Simulation summary

a (010)-oriented TiMo$_3$ surface [Immm] was studied in DFT-r2SCAN, where its surface energy equals 2.84 J/m².
tetragonal ZnGa$_2$Se$_4$ (100) with a cubic ZnS (110) overlayer was studied in r2SCAN+rVV10, where its work of separation equals 0.162 J/m², its shortest distance across equals 2.80 Å and its interface dipole equals 0.459 eV.
Fm-3m Ag(111) on I4/m Ga2Te5(121), fit 2 was studied in r2SCAN+rVV10 with HSE06 band edges (remark: this method failed a lab check: a barrier's change between two metals on one substrate), where its electron barrier equals 0.729 eV and its hole barrier equals 0.766 eV.
Within r2SCAN+rVV10, trigonal PtS$_2$ (0001) with a cubic ThSe (100) overlayer (remark: this method failed a lab check: work of separation) is found to have a work of separation of 1.86 J/m².
cubic ErMg (110) with a tetragonal In (110) overlayer, coincidence cell 4 was studied in r2SCAN+rVV10, where its work of separation equals 1.98 J/m², its shortest distance across equals 2.99 Å and its contact potential equals 0.258 eV.
Within r2SCAN+rVV10, Cu$_2$SnTe$_3$ [Imm2] is found to have a density of 6.16 g/cm³, an energy above competing phases of 18 meV/atom, a cohesive energy of 3.36 eV/atom and a states at Fermi level of 0.07 per eV per atom. In the lab, Cu2SnTe3 (cubic, F-43m) shows a density of 6.29 g/cm³ (X-ray density, X-ray diffraction).
the As (0001)/MoS$_2$ monolayer contact was studied in r2SCAN+rVV10, where its unrelaxed work of separation equals 0.276 J/m², its spacing equals 3.37 Å, its work function of the contact equals 4.26 eV and its change of vacuum level on adding the sheet equals 0.222 eV.
Within DFT-r2SCAN, the (110) surface of LaPtGe2 [Cmcm] is found to have a surface energy of 1.10 J/m².
monoclinic LiTa$_3$O$_8$ (010)/hexagonal ZnO (10$\bar{1}$0) was studied in r2SCAN+rVV10 with HSE06 band edges, where its valence offset (film less substrate) equals -1.57 eV and its conduction offset (film less substrate) equals 0.814 eV.
Be$_3$Si deposited on a-HfO$_2$ was studied in r2SCAN with HSE06 band edges (remark: a learned potential made the glass; doubtful), where its hole barrier equals 4.53 eV.
Within r2SCAN+rVV10 with HSE06 band edges, tetragonal KrF$_2$ (101)/TiO$_2$ (110) (P4$_2$/mnm) is found to have a valence offset (film less substrate) of -1.37 eV and a conduction offset (film less substrate) of -0.105 eV.
Within r2SCAN+rVV10 with HSE06 band edges, tetragonal Mg$_2$NF (101) with an orthorhombic RuB$_2$ (110) overlayer (remark: this method failed a lab check: a barrier's change between two metals on one substrate) is found to have an electron barrier of 2.07 eV and a hole barrier of 1.60 eV.